First-principles data

Formula	Symmetry	System	Functional	Remark	Substitution energy [eV]
YZn2Al2 intermetallic	No. 139	indium replacing aluminum (In_Al), 1 out of 10	LDA	doubtful: it includes the strain energy of another functional's geometry	0.4
layered lithium niobite	-	antimony replacing niobium (Sb_Nb), 1 out of 8	r2SCAN+rVV10	-	6.7
BaCuO2	P4/mmm	N substituting for O, 1 in 16	r²SCAN	-	4.6
1T-TiS2	P-3m1	Sn substituting for Ti, 1 in 9	r2SCAN+rVV10	-	3.7
ordered Ga0.75Al0.25As0.5Sb0.5	No. 6	zinc replacing gallium (Zn_Ga) (site 3 of 3), 1 out of 12	HSE06	doubtful: it includes the strain energy of another functional's geometry	0.7
AgAl3As2Te2	P-4m2	Se substituting for Te, 1 in 8	r2SCAN+D3(BJ)	doubtful: it includes the strain energy of another functional's geometry	-0.7
YIr4B4 (yttrium iridium boride)	No. 86	sulfur replacing boron (S_B), 1 out of 16	LDA	doubtful: it includes the strain energy of another functional's geometry	0.7
Bi4As3 (bismuth arsenide)	No. 166	antimony replacing bismuth (Sb_Bi) (3-fold site), 1 out of 16	HSE06	doubtful: the cells may differ in a second way, such as a distortion that only some of them made, so their differences needn't come from the stated change	-0.3